Simulation summary

orthorhombic CdMg$_{3}$S$_{2}$Se$_{2}$ [Cmm2, orthorhombic], -0.75% (001) biaxial strain by PBE -> strain energy E$_{s}$ 0.451 meV/atom, half-trace of the in-plane stress tensor (compression negative) -0.374 GPa
Ca2CuO2Cl2 [I4/mmm], +1.2% biaxial strain in the (001) plane by PET-OMAD-S (machine-learned potential) -> strain energy E$_{s}$ 2.691 meV/atom, half-trace of the in-plane stress tensor (compression negative) 2.280 GPa
GeSnSSe [R3m], -2% biaxial strain in the (0001) plane by LDA -> strain energy E$_{s}$ 5.471 meV/atom, half-trace of the in-plane stress tensor (compression negative) -1.962 GPa
hexagonal Ti$_{6}$AlSiC$_{4}$ [P$\bar{6}$m2, hexagonal], +1% (0001) biaxial strain by PBE -> strain energy E$_{s}$ 2.879 meV/atom, half-trace of the in-plane stress tensor (compression negative) 3.816 GPa
trigonal MgZnO$_{2}$ [P3m1, trigonal], +1% (10$\bar{1}$0) biaxial strain by PET-OMAD-S+D3(BJ) (machine-learned potential) -> strain energy E$_{s}$ 1.111 meV/atom, half-trace of the in-plane stress tensor (compression negative) 1.556 GPa
trigonal In$_{3}$AlP$_{3}$As [P3m1, trigonal], uniaxially strained by +1.5% along [0001] by GFN1-xTB (tight binding) -> strain energy E$_{s}$ 1.791 meV/atom, uniaxial stress σ (positive in tension) 1.514 GPa
monoclinic Zr$_{4}$PtZn [C2/m, monoclinic], uniaxially strained by +1% along [100] by PET-OMat-S (machine-learned potential) -> strain energy E$_{s}$ 0.350 meV/atom, uniaxial stress σ (positive in tension) 0.543 GPa
monoclinic HfPtS$_{4}$ [P2/m, monoclinic], +3% (100) biaxial strain by CHGNet 0.3.0+D3(BJ) (machine-learned potential) (remark: doubtful: it relaxed to a cell whose proportions differ from the given one's by over 8%) -> strain energy E$_{s}$ 9.888 meV/atom, half-trace of the in-plane stress tensor (compression negative) 2.752 GPa
hexagonal zinc sulphide, +2% (10$\bar{1}$0) biaxial strain by PBE -> strain energy E$_{s}$ 5.848 meV/atom, half-trace of the in-plane stress tensor (compression negative) 2.458 GPa
trigonal HfMo$_{5}$CN$_{5}$ [P3m1, trigonal], -2.25% equibiaxial strain in (0001), other strain components zero by PET-MAD-S 1.6 (machine-learned potential) -> strain energy E$_{s}$ 21.07 meV/atom, half-trace of the in-plane stress tensor (compression negative) -15.02 GPa
orthorhombic Sc$_{3}$InN$_{4}$ [Cmmm, orthorhombic], uniaxially strained by +1% along [001] by SevenNet-0 (machine-learned potential) -> strain energy E$_{s}$ 0.926 meV/atom, uniaxial stress σ (positive in tension) 2.509 GPa
monoclinic InGa$_{2}$N$_{3}$ [Cm, monoclinic], +1% (100) biaxial strain by SevenNet-0 (machine-learned potential) -> strain energy E$_{s}$ 2.073 meV/atom, half-trace of the in-plane stress tensor (compression negative) 2.512 GPa
ZrTi3O8 [Cm], +3% uniaxial strain along [100], other dimensions held by PW91 -> strain energy E$_{s}$ 6.303 meV/atom, uniaxial stress σ (positive in tension) 5.216 GPa
La2LuAlO6 [C2/m], -3.6% uniaxial strain along [010] by PBEsol -> strain energy E$_{s}$ 11.96 meV/atom, uniaxial stress σ (positive in tension) -8.353 GPa
orthorhombic Fe$_{3}$CoPt$_{3}$Ni$_{5}$ [Pmm2, orthorhombic], -2.25% equibiaxial strain in (001), other strain components zero by SevenNet-l3i5 (machine-learned potential) -> strain energy E$_{s}$ 17.63 meV/atom, half-trace of the in-plane stress tensor (compression negative) -10.49 GPa
rutile nickel(II) fluoride, +1% (001) biaxial strain by LDA (remark: doubtful) -> strain energy E$_{s}$ 0.893 meV/atom, half-trace of the in-plane stress tensor (compression negative) 1.402 GPa
orthorhombic Pb$_{3}$SSe$_{2}$ [Immm, orthorhombic], +1.2% (001) biaxial strain by PBE -> strain energy E$_{s}$ 2.346 meV/atom, half-trace of the in-plane stress tensor (compression negative) 1.058 GPa
BiSbGa$_{2}$Te$_{6}$, free-standing 2D crystal, strained +1.5% along both in-plane axes by MACE-MPA-0 (machine-learned potential) -> strain energy E$_{s}$ 2.565 meV/atom, mean in-plane 2D stress (positive = tensile) 0.864 N/m
Co3Ag2Cu [P3m1], -0.8% biaxial strain in the (0001) plane by MACE-MPA-0 (machine-learned potential) -> strain energy E$_{s}$ 1.732 meV/atom, half-trace of the in-plane stress tensor (compression negative) -2.588 GPa
Bi$_{2}$AsSb$_{3}$Se$_{4}$Te$_{5}$, free-standing 2D crystal, uniaxially strained by +1.2% along a shortest lattice vector by LDA -> strain energy E$_{s}$ 0.873 meV/atom, uniaxial stress (tension positive) 0.797 N/m
wurtzite indium(III) arsenide, uniaxially strained by +1% along [1$\bar{1}$00] by PET-OMAD-S (machine-learned potential) -> strain energy E$_{s}$ 0.551 meV/atom, uniaxial stress σ (positive in tension) 0.627 GPa
trigonal CdHgZn$_{2}$Se$_{4}$ [P3m1, trigonal], +2% equibiaxial strain in (11$\bar{2}$0), other strain components zero by Stillinger-Weber (force field) -> strain energy E$_{s}$ 8.299 meV/atom, half-trace of the in-plane stress tensor (compression negative) 2.575 GPa
monoclinic titanium orthosilicate (TiSiO$_{4}$) [C2, monoclinic], +1% (010) biaxial strain by MACE-MPA-0 (machine-learned potential) -> strain energy E$_{s}$ 1.030 meV/atom, half-trace of the in-plane stress tensor (compression negative) 1.042 GPa
IrCu2 [I4/mmm], -1.5% biaxial strain in the (110) plane by CHGNet 0.3.0 (machine-learned potential) -> strain energy E$_{s}$ 2.933 meV/atom, half-trace of the in-plane stress tensor (compression negative) -2.539 GPa